Calculated properties

Task: estimate the transition-state theory on PBEsol result for a single Ru adatom at an A step (with a square microfacet), with Ni in every third site of its edge, of Ru(0001) (remark: the same calculation in r2SCAN+rVV10 missed its lab check on barriers; functionals disagree on its spin; the added element's arrangement is assumed).
Answer: terrace diffusion hop rate per path at 25 °C 0.21 s⁻¹, terrace diffusion hop rate per path at 100 °C 95 s⁻¹, terrace diffusion hop rate per path at 250 °C 100000 s⁻¹ and terrace diffusion hop rate per path at 400 °C 4.9e+06 s⁻¹

Task: estimate the transition-state theory on r2SCAN+rVV10 result for a single Rh atom adsorbed at an A-type, square-microfaceted step of Au(111) (remark: this method missed its lab check on barriers; the adatom is metastable, as it's lower once it enters or rearranges the surface; only a scale, as the barrier is under 3 kT).
Answer: terrace diffusion hop rate per path at 250 °C 1.4e+11 s⁻¹ and terrace diffusion hop rate per path at 400 °C 2.5e+11 s⁻¹

Q: What does transition-state theory on RPBE with PBEsol's prefactor give for an isolated Co atom adsorbed at the B-type ledge of Pd(111) (triangular microfacet geometry) (remark: the same calculation in r2SCAN+rVV10 missed its lab check on barriers; the adatom is metastable, as it's lower once it enters or rearranges the surface; the slab's magnetism may be an artefact; only a scale, as the barrier is under 3 kT)?
A: The terrace diffusion hop rate per path at 250 °C is 1.7e+11 s⁻¹ and the terrace diffusion hop rate per path at 400 °C is 3.2e+11 s⁻¹.